| compound | case | method | remark | result |
|---|---|---|---|---|
| amorphous HfO2 surface with an OH density of 6.7 nm⁻² | reaction O-H* + ZrCp(NMe2)3 → O-Zr(C5H5)(NMe2)2* + HNMe2 (ZrCp(NMe2)3 = (cyclopentadienyl)tris(dimethylamido)zirconium) at a full inhibitor layer of butanethiol (bound by BuSH + OH* → C4H9S* + H2O; 3.3 per nm²), less one molecule per cell,, lateral cell area: 1.19 nm² | r2SCAN+rVV10 | an unconfirmed saddle; one patch of a glass that a learned potential made | H–N distance between the reacting atoms in the transition state 1.48 Å; Zr–O distance between the reacting atoms in the transition state 2.52 Å; O–H distance between the reacting atoms in the transition state 1.07 Å; Zr–N distance between the reacting atoms in the transition state 2.23 Å |
| amorphous SiO2 surface with an OH density of 4.1 nm⁻² | reaction O-[C3H9Si]* + AlH3(NMe3) → O-AlH2(NMe3)* + [C3H9Si]H (AlH3(NMe3) = trihydrido(trimethylamine)aluminium) at a full inhibitor layer of (dimethylamino)trimethylsilane (bound by SiMe3(NMe2) + H* → SiC3H9* + C2H7N; 2.8 per nm²), 10 Pa gas pressure, 1.45 nm² cell | transition-state theory on r2SCAN+rVV10 | not checked against measurements; one patch of a glass that a learned potential made; the slab has a lower form; with estimated vibrations | log10 of the net turnover frequency in s⁻¹ at 150 °C, neglecting competing reactions -8.4; log10 of the net turnover frequency in s⁻¹ at 250 °C, neglecting competing reactions -7.0; log10 of the net turnover frequency in s⁻¹ at 350 °C, neglecting competing reactions -6.0 |
| bare Pt(111) | reaction Hf(OiPr)4 → C12H27HfO4* + H* (by C-H scission; Hf(OiPr)4 = tetraisopropoxohafnium), 1.67 nm² cell | RPBE//r2SCAN+rVV10 | r2SCAN+rVV10 missed its lab check on barriers; its electronic state is in doubt | ETS − EIS, with the adsorbed state as initial state (IS) 0.13 eV; ETS relative to the separated reactants 1.26 eV |
| bare (111) face of copper | reaction Ru(chd)(CO)3 → Ru(CO)3* + chd* (Ru(chd)(CO)3 = tricarbonyl(1,3-cyclohexadiene)ruthenium) at a full inhibitor layer of acetylacetone (enol) (bound by Hacac → C5H7O2* + ½ H2; 2.7 per nm²), lateral cell area: 1.48 nm² | optB88-vdW//r2SCAN+rVV10 | not checked against measurements; the inhibitors move aside, over an unknown barrier | energy of the adsorbed products relative to the separated reactants -0.68 eV |
| OH-terminated a-WO3 (4.1 OH/nm²) as a model for tungsten native oxide | reaction C4H10O3P* + H* → BuPO3H2 at a full inhibitor layer of butylphosphonic acid (bound by BuPO3H2 + OH* → PC4H10O3* + H2O; 1.4 per nm²), lateral cell area: 1.46 nm² | HSE06-D3(BJ)//r2SCAN+rVV10 | r2SCAN+rVV10 missed its lab check on layers' densities and losses; one patch of a glass that a learned potential made; the reference surface relaxed to a lower form | activation energy (E_act) 0.20 eV; energy of reaction to the adsorbed products 0.17 eV; reaction energy to the separated products 2.63 eV; desorption energy E_des of the gas-phase product 2.46 eV |
| bare TiN(100) | reaction Mo(cht)(CO)3 → Mo(cht)(CO)2* + CO* (Mo(cht)(CO)3 = tricarbonyl(cycloheptatriene)molybdenum) at a full inhibitor layer of pyridine (bound by pyridine → C5H4N* + ½ H2; 4.5 per nm²), 1.78 nm² cell, gas at 10 Pa | transition-state theory on r2SCAN+rVV10 | not checked against measurements; from a constrained structure, not a true saddle; its electronic state is in doubt; the final products' energy is unknown; with estimated vibrations | log10 of the net turnover frequency in s⁻¹ at 150 °C, neglecting competing reactions -75.0; log10 of the net turnover frequency in s⁻¹ at 250 °C, neglecting competing reactions -61.3; log10 of the net turnover frequency in s⁻¹ at 350 °C, neglecting competing reactions -51.9 |
| amorphous Al2O3 surface with an OH density of 7.2 nm⁻² | reaction O-H* + SiPh(OMe)3 → O-SiPh(OMe)2* + MeOH (SiPh(OMe)3 = trimethoxy(phenyl)silane), lateral cell area: 2.22 nm² | r2SCAN+rVV10 | this method missed its lab check on barriers; a higher saddle may lie on the way; an unconfirmed saddle; one patch of a glass that a learned potential made; the saddle may be that of another motion; the slab has a lower form | ETS − EIS, with the adsorbed state as initial state (IS) 1.14 eV; ETS relative to the separated reactants -0.53 eV |
| bare (110) face of tungsten | reaction ZrCp(NMe2)3 → C11H22N3Zr* + H* (by C-H scission; ZrCp(NMe2)3 = (cyclopentadienyl)tris(dimethylamido)zirconium) at a full inhibitor layer of (dimethylamino)trimethylsilane (bound by SiMe3(NMe2) → SiC5H14N* + ½ H2; 2.0 per nm²), less one molecule per cell,, 10 Pa gas pressure, 1.48 nm² cell | transition-state theory on rev-vdW-DF2//r2SCAN+rVV10 | not checked against measurements; an unconfirmed saddle; with estimated vibrations | Arrhenius Ea of the reaction from the adsorbed state at 250 °C 0.42 eV; log10 k_fwd (k_fwd in s⁻¹, adsorbed reactant) at 250 °C 9.0; common logarithm of the rate coefficient for the reverse process (per second) at 250 °C 6.3; log10 of the reaction probability per impingement at T = 250 °C 0.0 |
| bare TiSi2(001) in the C54 phase | reaction [C2H5O]* + Hf(NMe2)4 → NMe2* + [C2H5O]Hf(NMe2)3 (Hf(NMe2)4 = tetrakis(dimethylamido)hafnium) at a full inhibitor layer of ethanol (bound by EtOH → C2H5O* + H*; 5.1 per nm²), less one molecule per cell,, 10 Pa gas pressure, 1.57 nm² cell | transition-state theory on r2SCAN+rVV10 | not checked against measurements; a lower path may exist; from a constrained structure, not a true saddle; other bonds change too; the slab has a lower form; with estimated vibrations | log10 of the net turnover frequency in s⁻¹ at 150 °C, neglecting competing reactions -18.9; log10 of the net turnover frequency in s⁻¹ at 250 °C, neglecting competing reactions -16.6; log10 of the net turnover frequency in s⁻¹ at 350 °C, neglecting competing reactions -15.1 |
| bare Ru(0001) | H2O adsorbed on a full inhibitor layer of isopropanol (bound by iPrOH → C3H7O* + ½ H2; 3.8 per nm²), 1.57 nm² cell | RPBE//r2SCAN+rVV10 | r2SCAN+rVV10 missed its lab check on layers' densities and losses; includes a rearrangement of the surface | E_ads of the molecule (negative = bound) 0.12 eV |
| a-Si3N4 slab terminated by NH2 (4.3 nm⁻²) and NH (4.3 nm⁻²) | bis(1-dimethylamino-2-propoxo)copper adsorbed, lateral cell area: 2.33 nm² | r2SCAN+rVV10 | one patch of a glass that a learned potential made; the slab has a lower form | nearest-neighbour distance from the molecule's O to surface H 1.89 Å; Bader charge of the adsorbate 0.00 e |
| Cl-capped silicon (100)-(2×1) surface, one Cl on each atom of the dimers | methoxo(methyl)bis(methylcyclopentadienyl)hafnium adsorbed, lateral cell area: 1.18 nm² | r2SCAN+rVV10 | - | dipole moment change per cell upon adsorption (positive end outward = positive) 0.21 e Å; zero-point vibrational energy correction to E_ads 0.02 eV; harmonic adsorption entropy at 250 °C and 1 bar -203 J/(mol K) |
| bare Mo(110) | reaction MoO2Cl2 → MoO2Cl2* (between the inhibitors) at a full inhibitor layer of hexanethiol (bound by HexSH → C6H13S* + ½ H2; 5.9 per nm²), less one molecule per cell,, 1.54 nm² cell, gas at 10 Pa | transition-state theory on r2SCAN+rVV10 | not checked against measurements; from a constrained structure, not a true saddle; the adsorbed precursor is ionized, so this holds only at about one per cell; the inhibitors move aside, over an unknown barrier; the reference layer relaxed to a lower form; the top may be a constrained point on the way into the layer; with estimated vibrations | log10(A / s⁻¹) for the reaction from the adsorbed state at 400 °C 12.2; log10 k_fwd (k_fwd in s⁻¹, adsorbed reactant) at 400 °C 6.5 |
| amorphous InGaZnO4 with 6.9 OH per nm² | reaction O-H* + HfCp(NMe2)3 → O-Hf(NMe2)3* + CpH (HfCp(NMe2)3 = (cyclopentadienyl)tris(dimethylamido)hafnium), 1.16 nm² cell | r2SCAN+rVV10 | this method missed its lab check on barriers; a higher saddle may lie on the way; crowded by its periodic images; one patch of a glass that a learned potential made; the slab has a lower form | ETS − EIS, with the adsorbed state as initial state (IS) 1.00 eV; ETS relative to the separated reactants -1.53 eV |
| amorphous MoO3 with 4.1 OH per nm² (a model of molybdenum's native oxide), carrying the product of O-H* + Ru(acac)3 → O-Ru(acac)2* + Hacac | H2 adsorbed, lateral cell area: 1.46 nm² | transition-state theory on optB88-vdW//r2SCAN+rVV10 | not checked against measurements; one patch of a glass that a learned potential made; the precursor's own reaction is doubtful | Arrhenius parameter Ea of molecular desorption at 250 °C 0.02 eV; decadic logarithm of the molecular desorption rate constant in s⁻¹ at 150 °C 12.1; decadic logarithm of the molecular desorption rate constant in s⁻¹ at 250 °C 12.2; decadic logarithm of the molecular desorption rate constant in s⁻¹ at 350 °C 12.2; decadic logarithm of the molecular desorption rate constant in s⁻¹ at 450 °C 12.2 |
| bare (0001) face of cobalt | reaction [C4H9O3P]H* + MoO2Cl2 → [C4H9O3P]MoOCl2(OH)* at a full inhibitor layer of butylphosphonic acid (bound by BuPO3H2 → PC4H10O3* + ½ H2; 5.4 per nm²), lateral cell area: 1.47 nm² | r2SCAN+rVV10 | not checked against measurements | energy of the adsorbed products relative to the separated reactants 1.32 eV |
| hydroxylated monoclinic ZrO2 (-111) surface with a bridging OH density of 4.5 nm⁻² | reaction O-H* + Ru(C6H6)(chd) → O-Ru(chd)(C6H6·H)* (Ru(C6H6)(chd) = (benzene)(1,3-cyclohexadiene)ruthenium), lateral cell area: 1.33 nm² | r2SCAN+rVV10 | not checked against measurements | E(adsorbed products) − E(separated reactants), with the surface annealed 0.18 eV |
| hydroxylated w-ZnO(0001) with 5.6 bridging OH nm⁻² | reaction O-H* + Ru(EtCp)2 → O-Ru(EtCp)* + EtCpH (Ru(EtCp)2 = bis(ethylcyclopentadienyl)ruthenium), 10 Pa gas pressure, 1.08 nm² cell | transition-state theory on optB88-vdW//r2SCAN+rVV10 | r2SCAN+rVV10 missed its lab check on sticking probabilities; a higher saddle may lie on the way; the polar slab has an unscreened field | log10 of the net turnover frequency in s⁻¹ at 150 °C, neglecting competing reactions -9.3; log10 of the net turnover frequency in s⁻¹ at 250 °C, neglecting competing reactions -6.8; log10 of the net turnover frequency in s⁻¹ at 350 °C, neglecting competing reactions -5.7; log10 of the net turnover frequency in s⁻¹ at 450 °C, neglecting competing reactions -5.0 |
| amorphous Ta2O5 at 4.7 OH·nm⁻² bearing the O-Mo(PhEt)(PhEt·H)* species left when Mo(PhEt)2 reacts with O-H* and the H goes onto one ethylbenzene ring | reaction Mo(PhEt)(PhEt·H)* + H2 → MoH(PhEt)* + PhEt·H2, lateral cell area: 1.27 nm² | r2SCAN+rVV10 | not checked against measurements; one patch of a glass that a learned potential made; the precursor's own reaction is doubtful; the reference surface isn't in its lowest form; the slab has a lower form; the surface rearranged as it relaxed | energy of the adsorbed products relative to the separated reactants 0.13 eV; reaction energy including product desorption, relative to the separated reactants 0.31 eV; desorption energy E_des of the gas-phase product 0.18 eV |